Within r²SCAN, Sr2YFeO6 [Fm-3m] (remark: not the ground state; without LO-TO splitting) is found to have a top zone-centre optical mode of 792 cm⁻¹.

Within r²SCAN, ordered Mo<sub>0.75</sub>W<sub>0.25</sub>O<sub>3</sub> [Pm] is found to have an average volume per atom of 14.1 A^3/atom.

Within PET-MAD-S 1.6 (machine-learned potential), Fr2RbK3H6 [Cm] is found to have an E<sub>form</sub> of -0.20 eV/atom.

Within r²SCAN, AgZn<sub>2</sub>GaS<sub>4</sub> [I-42m] is found to have a conduction-band effective mass of 0.19 m_e.

ScTaP<sub>2</sub> [I4<sub>1</sub>/amd] was studied in GGA-PBEsol, where its average volume per atom equals 16.5 A^3/atom.

Within r²SCAN, TlCuHfSe3 [Cmcm] is found to have an E<sub>form</sub> of -1.00 eV/atom.

Within PET-OMAD-S (machine-learned potential), wurtzite cadmium sulfide [P6<sub>3</sub>mc] (-2.25% uniaxial strain along [1-100], other dimensions held) is found to have an energy relative to the unstrained structure of 3.276 meV per atom and a σ (uniaxial, tension positive) of -1.899 GPa.

Within HSE, ordered Zr<sub>0.5</sub>Ti<sub>0.5</sub>Si<sub>2</sub> [C2/m] is found to have a calculated band gap E<sub>g</sub> of 0.00 eV.

VPd [Pmma] (+1.5% uniaxial strain along [100], other dimensions held) was studied in GGA-PBEsol, where its lowest zone-center optical phonon frequency (negative if imaginary) equals 73.14 cm⁻¹.

Within LDA, NbIr<sub>2</sub>Al [Fm-3m] is found to have a near-Fermi-level density of states (DOS, window half-width ≈ 0.2 eV) of 1.420 states/eV per atom and a mean Fermi velocity ⟨v<sub>F</sub>⟩ of 2.331 10⁵ m/s.

Within LDA, ordered ZnS<sub>0.5</sub>Se<sub>0.5</sub> [P3m1] is found to have an average volume per atom of 20.5 A^3/atom.

cubic silicon diphosphide was studied in r²SCAN, where its calculated band gap E<sub>g</sub> equals 0.00 eV. Measurements on SiP2 (phase not stated) find a band gap of 2.0 eV.

W3Ag [Cmmm] was studied in r²SCAN, where its E<sub>form</sub> equals 0.36 eV/atom.

Within HSE, AgCdSeF [P4/nmm] is found to have a calculated band gap E<sub>g</sub> of 0.00 eV.

Within HSEsol, CoRh<sub>2</sub>Pt [I-4m2] is found to have a magnetization M of 0.82 μB/atom.

211 MAX phase Ta<sub>2</sub>AlC was studied in r2SCAN+SOC, where its E<sub>form</sub> equals -0.62 eV/atom.